Computed values

Q: What does dielectric-dependent r2SCAN hybrid on r2SCAN geometries give for N on Ge's site at the Lomer edge dislocation in Ge (Fd-3m) (Burgers vector 1/2⟨110⟩, line along ⟨110⟩, glide plane (001), core structure: 5/7 ring, one defect per 16.1 Å of line) (remark: the same calculation in r2SCAN missed its lab check in Si; an electronic state is unsure; the crystal between the cell's cores is strongly sheared)?
A: The segregation energy to the dislocation for charge state +1, sign chosen so that positive means attraction is 2.08 eV.

Q: What does dielectric-dependent r2SCAN hybrid on r2SCAN geometries give for Fe_Ga at the As core of the perfect 60° dislocation in cubic gallium(III) arsenide (F-43m, cubic) (Burgers vector 1/2⟨110⟩, line along ⟨110⟩, glide plane (111), core structure: glide set, with a 5/7 ring and a single period, one defect per 16.0 Å of line) (remark: the same calculation in r2SCAN missed its lab check in Si; includes the potential of a charged line, which depends on the cell)?
A: The segregation energy to the dislocation for charge state -1, sign chosen so that positive means attraction is 0.40 eV.

Task: estimate the HSE06 on r2SCAN geometries result for the V_C defect at the 30° Shockley partial with Si core in cubic silicon carbide (F-43m, cubic) (Burgers vector 1/6⟨112⟩, line along ⟨110⟩, glide plane (111), core structure: glide set, with its core atoms paired along the line, one defect per 12.3 Å of line) (remark: the same calculation in r2SCAN missed its lab check in Si).
Answer: E_b to the dislocation (E_b > 0 attractive), E_F − E_VBM = 0.77 eV 0.95 eV and E_b to the dislocation (E_b > 0 attractive), E_F − E_VBM = 2.23 eV 2.32 eV

Task: estimate the HSE06 on r2SCAN geometries result for interstitial Al at the perfect 60° dislocation in Si (Fd-3m) (Burgers vector 1/2⟨110⟩, line along ⟨110⟩, glide plane (111), core structure: glide set, with a 5/7 ring and its core atoms paired along the line, one defect per 15.4 Å of line) (remark: the same calculation in r2SCAN missed its lab check).
Answer: E_b to the dislocation (E_b > 0 attractive), E_F − E_VBM = 0.23 eV 1.53 eV and E_b to the dislocation (E_b > 0 attractive), E_F − E_VBM = 0.73 eV 1.53 eV

Q: What does r²SCAN give for O_i at a pure-edge threading dislocation with b = 1/3⟨11-20⟩ in hexagonal aluminum nitride (P6_3mc, hexagonal) (Burgers vector 1/3⟨11-20⟩, line along [0001], glide plane (1-100), core structure: 4 ring, one defect per 10.0 Å of line) (remark: this method missed its lab check in Si; the clean core has a lower form, which was corrected for; the core shifts or is rebuilt, so it depends on the defects' spacing)?
A: The E_b to the dislocation (E_b > 0 attractive), E_F − E_VBM = 0.56 eV is 4.28 eV and the E_b to the dislocation (E_b > 0 attractive), E_F − E_VBM = 3.09 eV is 5.02 eV.

Task: estimate the dielectric-dependent r2SCAN hybrid on r2SCAN geometries result for Si_P at the Ga-core Lomer edge dislocation in cubic gallium(III) phosphide (F-43m, cubic) (Burgers vector 1/2⟨110⟩, line along ⟨110⟩, glide plane (001), core structure: 5/7 ring, one defect per 15.4 Å of line) (remark: the same calculation in r2SCAN missed its lab check in Si; includes the potential of a charged line, which depends on the cell; the crystal between the cell's cores is strongly sheared).
Answer: segregation energy to the dislocation for charge state -1, sign chosen so that positive means attraction 0.53 eV

Q: What does HSE06 on r2SCAN geometries give for V_P at the In core of the perfect 60° dislocation in cubic indium(III) phosphide (F-43m, cubic) (Burgers vector 1/2⟨110⟩, line along ⟨110⟩, glide plane (111), core structure: glide set, with a 5/7 ring and a single period, one defect per 16.7 Å of line) (remark: the same calculation in r2SCAN missed its lab check in Si; includes the potential of a charged line, which depends on the cell)?
A: The segregation energy to the dislocation for charge state +1, sign chosen so that positive means attraction is 1.02 eV and the segregation energy to the dislocation for charge state -1, sign chosen so that positive means attraction is 1.78 eV.

Task: estimate the HSE06 on r2SCAN geometries result for Fe_Al substitutional defect at a 90° Shockley partial with Al core in cubic aluminum arsenide (F-43m, cubic) (Burgers vector 1/6⟨112⟩, line along ⟨110⟩, glide plane (111), core structure: glide set, with the double-period reconstruction, one defect per 16.1 Å of line) (remark: the same calculation in r2SCAN missed its lab check in Si).
Answer: segregation energy to the dislocation for charge state 0, sign chosen so that positive means attraction 0.70 eV